Computed values

crystal & system & theory & remark & result \\
\hline
O-terminated TiN(111) with 1 ML O on the sites of the next N layer and H on 1/3 of the O atoms & reaction O-H* + Ru(C6H6)(chd) → O-Ru(chd)(C6H6·H)* (Ru(C6H6)(chd) = (benzene)(1,3-cyclohexadiene)ruthenium), 0.93 nm² periodic slab, gas held at 10 Pa & transition-state theory on rev-vdW-DF2//r2SCAN+rVV10 & this method missed its lab check on sticking probabilities; with estimated vibrations & log10 of the rate constant from the adsorbed state in s⁻¹ at 250 °C -5.3 \\
clean a-HfO$_2$ surface & reaction [C6H6N]* + Ru(tmm)(CO)3 → [C6H6N]Ru(tmm)(CO)2* + CO (Ru(tmm)(CO)3 = tricarbonyl(trimethylenemethane)ruthenium) at a full inhibitor layer of aniline (bound by aniline → C6H6N* + H*; 1.7 per nm²), less one molecule per cell,, 1.19 nm² periodic slab, gas held at 10 Pa & transition-state theory on optB88-vdW//r2SCAN+rVV10 & not checked against measurements; an unconfirmed saddle; one patch of a glass that a learned potential made; the reference layer relaxed to a lower form; with estimated vibrations & log10 of the rate constant from the adsorbed state in s⁻¹ at 250 °C -1.9 \\
clean (111) surface of copper & reaction Ru(tmm)(CO)3 → Ru(tmm)(CO)2* + CO* (Ru(tmm)(CO)3 = tricarbonyl(trimethylenemethane)ruthenium) at a full inhibitor layer of 1-octanethiol (bound by OctSH → C8H17S* + ½ H2; 6.1 per nm²), less one molecule per cell,, 1.48 nm² periodic slab, gas held at 10 Pa & transition-state theory on optB88-vdW//r2SCAN+rVV10 & not checked against measurements; a higher saddle may lie on the way; an unconfirmed saddle; the inhibitors move aside, over an unknown barrier; with estimated vibrations & log10 of the rate constant from the adsorbed state in s⁻¹ at 250 °C -21.3 \\
clean (110) surface of tungsten & reaction MoCl5 → MoCl4* + Cl* at a full inhibitor layer of butylsilane (bound by SiH3(nBu) → SiC4H11* + ½ H2; 4.7 per nm²), 1.48 nm² periodic slab, gas held at 10 Pa & transition-state theory on rev-vdW-DF2//r2SCAN+rVV10 & not checked against measurements; from a constrained structure, not a true saddle; other bonds change too; the adsorbed precursor is ionized, so this holds only at about one per cell; the inhibitors move aside, over an unknown barrier; the top is only an upper limit; the top may be a constrained point on the way into the layer; with estimated vibrations & log10 of the rate constant from the adsorbed state in s⁻¹ at 400 °C 3.3 \\
0.25 ML O(hcp)/Ru(0001) in the (2×2) phase & reaction [C4H9S]* + Ru(EtCp)2 → EtCp* + [C4H9S]Ru(EtCp) (Ru(EtCp)2 = bis(ethylcyclopentadienyl)ruthenium) at a full inhibitor layer of butanethiol (bound by BuSH → C4H9S* + ½ H2; 5.7 per nm²), 1.76 nm² periodic slab, gas held at 10 Pa & transition-state theory on rev-vdW-DF2//r2SCAN+rVV10 & not checked against measurements; a surface atom is drawn up, over an unknown barrier; from a constrained structure, not a true saddle; with estimated vibrations & log10 of the rate constant from the adsorbed state in s⁻¹ at 250 °C -63.5 \\
(101) surface of α-cristobalite SiO$_2$ with 4.9 single Si-OH groups per nm² & reaction O-[C3H9Si]* + MoCl5 → O-MoCl4* + [C3H9Si]Cl at a full inhibitor layer of (dimethylamino)trimethylsilane (bound by SiMe3(NMe2) + H* → SiC3H9* + C2H7N; 2.5 per nm²), less one molecule per cell,, 1.63 nm² periodic slab, gas held at 10 Pa & transition-state theory on HSE06-D3(BJ)//r2SCAN+rVV10 & not checked against measurements; an unconfirmed saddle; with estimated vibrations & log10 of the rate constant from the adsorbed state in s⁻¹ at 400 °C -9.9 \\
amorphous Si3N4 with 4.3 NH2 and 4.3 NH per nm² & reaction N-H* + Hf(NMe2)4 → N-Hf(NMe2)3* + HNMe2 (Hf(NMe2)4 = tetrakis(dimethylamido)hafnium) at a full inhibitor layer of (3-aminopropyl)triethoxysilane (bound by APTES → SiC9H22NO3* + H*; 1.7 per nm²), 1.16 nm² cell, gas at 10 Pa & transition-state theory on rev-vdW-DF2//r2SCAN+rVV10 & not checked against measurements; an unconfirmed saddle; its edge-sharing tetrahedra may be unusually reactive; one patch of a glass that a learned potential made; the reference layer relaxed to a lower form; the slab has a lower form; with estimated vibrations & log10 of the rate constant from the adsorbed state in s⁻¹ at 250 °C 3.2 \\
wz-CoO(0001) with 5.7 bridging OH nm⁻², as a model of the native oxide on cobalt & reaction HfCl4 → HfCl3* + Cl* at a full inhibitor layer of 3-hexyne (bound by hexyne + H* → C6H11*; 2.8 per nm²), 1.40 nm² periodic slab, gas held at 10 Pa & transition-state theory on rev-vdW-DF2//r2SCAN+rVV10 & not checked against measurements; from a constrained structure, not a true saddle; the top may be a constrained point on the way into the layer; the top of the way in, as none of the reaction's own was located; this method nearly closes the oxide's gap; with estimated vibrations & log10 of the rate constant from the adsorbed state in s⁻¹ at 250 °C 6.3 \\